{"formula": "copper disulfide", "sg": "No. 58", "xc": "DFT-PBE", "net magnetic moment μ [μ_B/atom]": 0.00}
{"formula": "rubidium thiocyanate", "sg": "No. 26", "xc": "DFT-PBEsol", "net magnetic moment μ [μ_B/atom]": 0.00}
{"formula": "Ti3Pb", "sg": "P63/mmc", "xc": "DFT-r2SCAN", "net magnetic moment μ [μ_B/atom]": 0.00}
{"formula": "La2Pd3Al5", "sg": "No. 72", "xc": "DFT-r2SCAN", "net magnetic moment μ [μ_B/atom]": 0.00}
{"formula": "Hf3B4C", "sg": "P63/mmc", "xc": "DFT-r2SCAN", "net magnetic moment μ [μ_B/atom]": 0.00}
{"formula": "NbTe2I2", "sg": "No. 12", "xc": "r²SCAN+rVV10", "net magnetic moment μ [μ_B/atom]": 0.00}
{"formula": "KNdSiS4", "sg": "No. 4", "xc": "r²SCAN+rVV10", "remark": "4f moments left out", "net magnetic moment μ [μ_B/atom]": 0.00}
{"formula": "gadolinium cuprate", "sg": "No. 139", "xc": "DFT-r2SCAN", "net magnetic moment μ [μ_B/atom]": 0.00}
{"formula": "GdYb4O5", "sg": "No. 139", "xc": "DFT-r2SCAN", "net magnetic moment μ [μ_B/atom]": 0.00}
{"formula": "KVWBr6", "sg": "P312", "xc": "r²SCAN+rVV10", "net magnetic moment μ [μ_B/atom]": 0.00}
{"formula": "ZrSbO3F3", "sg": "R3", "xc": "DFT-r2SCAN", "net magnetic moment μ [μ_B/atom]": 0.00}
{"formula": "Rb2Tl8S5", "sg": "P1", "xc": "DFT-PBEsol", "net magnetic moment μ [μ_B/atom]": 0.00}
{"formula": "La3Al2", "sg": "No. 164", "xc": "DFT-r2SCAN", "net magnetic moment μ [μ_B/atom]": 0.00}
{"formula": "Ca2VO4", "sg": "No. 139", "xc": "DFT-r2SCAN", "remark": "the magnetic order is undecided", "net magnetic moment μ [μ_B/atom]": 0.00}
{"formula": "Cs2ScSbTe4", "sg": "No. 10", "xc": "r²SCAN+D3", "net magnetic moment μ [μ_B/atom]": 0.00}
{"formula": "Mn3O2(PO4)2", "sg": "No. 2", "xc": "DFT-r2SCAN", "remark": "the magnetic order is undecided", "net magnetic moment μ [μ_B/atom]": 0.20}
{"formula": "CaCu4P2", "sg": "No. 166", "xc": "DFT-HSE06", "net magnetic moment μ [μ_B/atom]": 0.00}
{"formula": "SrPdF6", "sg": "No. 166", "xc": "r²SCAN+rVV10", "net magnetic moment μ [μ_B/atom]": 0.00}
{"formula": "NaFe2F6", "sg": "No. 12", "xc": "DFT-PBE", "net magnetic moment μ [μ_B/atom]": 0.00}
{"formula": "RbCaF3", "sg": "Pm-3m", "xc": "DFT-HSE06", "net magnetic moment μ [μ_B/atom]": 0.00}
{"formula": "IrTeI", "sg": "No. 12", "xc": "r²SCAN+rVV10", "net magnetic moment μ [μ_B/atom]": 0.00}
{"formula": "CuMnSI", "sg": "No. 24", "xc": "DFT-HSE06", "net magnetic moment μ [μ_B/atom]": 0.00}
{"formula": "PtAu5In4", "sg": "No. 156", "xc": "DFT-PBE", "net magnetic moment μ [μ_B/atom]": 0.00}
{"formula": "Th7Au3", "sg": "P63mc", "xc": "DFT-r2SCAN", "net magnetic moment μ [μ_B/atom]": 0.00}